Computed values

CuAu-ordered Ga2AsP
functional: r2SCAN+D3(BJ)
E_mix (ref. GaP and GaAs, both F-43m): 6.932 meV atom⁻¹